Calculated properties

formula & symmetry & case & method & result \\
\hline
VTiLa$_{2}$O$_{6}$ & P2$_{1}$/c, #14 & (11-3) slab & r2SCAN+U & valence band maximum below the vacuum level 3.5 eV \\
Sn$_{12}$IrK$_{3}$ & Fm-3, #202 & - & r2SCAN+rVV10 & shear modulus G 2 GPa; elastic modulus 6 GPa \\